DFT results

WC predicts that a 2D sheet of CuNiBr₄ has a net magnetization of 0.5 Bohr magnetons per atom.